Simulation summary

La on C's site in Si2CN4 (Aea2) was studied in DFT (r2SCAN), where its nearest-neighbour distance d_NN of La (neighbour: N), charge +3 equals 2.46 Å, its displacement of La from the lattice site in charge state +3 equals 2.24 Å, its nearest-neighbour distance d_NN of La (neighbour: N), charge +2 equals 2.31 Å, its displacement of La from the lattice site in charge state +2 equals 2.49 Å, its nearest-neighbour distance d_NN of La (neighbour: N), charge +1 equals 2.24 Å and its displacement of La from the lattice site in charge state +1 equals 2.32 Å.